First-principles data

1. tetragonal cobalt silicide Co$_3$Si (100) surface (space group I4/mmm, tetragonal), film thickness 5.3 Å: PBEsol+DMFT largest lasting moment of a d shell in the paramagnet 1.558 μB, largest instantaneous moment of a d shell 1.831 μB
2. monoclinic strontium gallium oxide SrGa$_4$O$_7$ (space group C2/c, monoclinic), point defect Sc$_{\mathrm{Ga}}$ (site 2 of 2), 1/8 substitution: LDA (remark: doubtful: it includes the strain energy of another functional's geometry) substitution energy -3.38 eV
3. trigonal La$_3$RhAg$_2$In$_3$ intermetallic (space group P31m, trigonal), point defect Zn$_{\mathrm{In}}$, 1/9 substitution: r2SCAN+SOC substitution energy 0.71 eV
4. gallium oxide GaO, thin (110)-oriented layer, roughly 9 Å in thickness, outermost Ga sites occupied by In: HSE03 (remark: doubtful: a missing or small moment may come from starting with too little spin, or none) calculated band gap 0.00 eV
5. rhombohedral SnGe$_4$S$_4$Te (11$\bar{2}$0) surface (space group R3m, rhombohedral), film thickness 3.9 Å: HSE06 ionization potential 5.33 eV
6. tetragonal Co$_3$Ag$_2$Cu$_2$ intermetallic (space group I4mm, tetragonal): PBEsol elastic constant C13 143.7 GPa, elastic constant C33 194.8 GPa, elastic constant C44 88.60 GPa, largest spin moment on one atom 1.673 μB, Poisson's ratio (Hill average) 0.333, longitudinal speed of sound in a polycrystal 5.031 km/s
7. cubic La$_2$NiGa$_6$ intermetallic (space group Fm$\bar{3}$m, cubic), (111) surface plane, film thickness 10.2 Å: r2SCAN+rVV10 work function 3.90 eV
8. tetragonal Cr$_3$Mn$_4$ intermetallic (space group I4/mmm, tetragonal), (001) surface plane, film thickness 9.7 Å: HSE06 density of states within about 0.2 eV of the Fermi level 0.574 states/eV per atom
9. tetragonal NbNi$_8$ intermetallic (space group I4/mmm, tetragonal), (100) surface plane, film thickness 3.7 Å: r2SCAN calculated band gap 0.00 eV
10. monoclinic magnesium hafnium oxide Mg$_2$HfO$_4$ (100) surface (space group C2/m, monoclinic), film thickness 10.6 Å: HSE06 calculated band gap 5.62 eV
11. monoclinic palladium tin selenide PdSnSe$_4$ (space group C2/m, monoclinic), atomically thin sheet, 1-layer-thick film: rVV10 cleavage energy 0.51 J/m2
12. Ca2MgSi2O7 (space group P-421m), Cu substituting for Mg, 1 in 4: r2SCAN net spin moment of the cell 1 μB, largest spin moment on one atom 0.704 μB